At the DFT-r2SCAN level, CaZrCo4P4 [No. 123] shows a mean interband ε2 from 800 to 2500 nm of 26. According to DFT-r2SCAN, Y2NiB10 [No. 55] has a mean interband ε2 from 800 to 2500 nm of 19. At the DFT-r2SCAN level, La2IrAgGe4 [No. 38] shows a mean interband ε2 from 800 to 2500 nm of 36. According to DFT-r2SCAN, ErNiIn [No. 189] has a mean interband ε2 from 800 to 2500 nm of 28. At the DFT-r2SCAN level, Sc6P2N [No. 14] shows a mean interband ε2 from 800 to 2500 nm of 26. At the DFT-r2SCAN level, V4AuZnC2 [No. 187] shows a mean interband ε2 from 800 to 2500 nm of 45. At the DFT-r2SCAN level, Pd6Cu5Al [No. 65] shows a mean interband ε2 from 800 to 2500 nm of 29. According to DFT-r2SCAN, CuSeS [No. 31] has a mean interband ε2 from 800 to 2500 nm of 10. At the DFT-r2SCAN level, PaCuP2 [I4/mmm] shows a mean interband ε2 from 800 to 2500 nm of 24. According to DFT-r2SCAN, β-gold monoselenide has a mean interband ε2 from 800 to 2500 nm of 5.0. According to DFT-r2SCAN, Pr3Sn5 [No. 63] has a mean interband ε2 from 800 to 2500 nm of 38. At the DFT-r2SCAN level, YCo2 [No. 191] shows a mean interband ε2 from 800 to 2500 nm of 25. At the DFT-r2SCAN level, BaAu6Si2 [No. 123] shows a mean interband ε2 from 800 to 2500 nm of 19. According to DFT-r2SCAN, Ti2Ni4Ga3 [No. 12] has a mean interband ε2 from 800 to 2500 nm of 28. According to DFT-r2SCAN, Ca4AsP2 [I-42d] has a mean interband ε2 from 800 to 2500 nm of 9.1. According to DFT-r2SCAN, HfZrAg4 [P4/mmm] has a mean interband ε2 from 800 to 2500 nm of 28. At the DFT-r2SCAN level, CaLa2PtAl3Ge2 [No. 38] shows a mean interband ε2 from 800 to 2500 nm of 17. At the DFT-r2SCAN level, MnFeSi [No. 189] shows a mean interband ε2 from 800 to 2500 nm of 25. At the DFT-r2SCAN level, Fe4Au [No. 87] shows a mean interband ε2 from 800 to 2500 nm of 28. At the DFT-r2SCAN level, NiSbP [No. 14] shows a mean interband ε2 from 800 to 2500 nm of 23. At the DFT-r2SCAN level, Hf2Ru5GaSi2 [No. 127] shows a mean interband ε2 from 800 to 2500 nm of 13. At the DFT-r2SCAN level, InNb4S8 [No. 194] shows a mean interband ε2 from 800 to 2500 nm of 6.2. According to DFT-r2SCAN, LaPt2Sb2 [P4/nmm] has a mean interband ε2 from 800 to 2500 nm of 32. At the DFT-r2SCAN level, Lu3PtAl3Si2 [P-62m] shows a mean interband ε2 from 800 to 2500 nm of 16.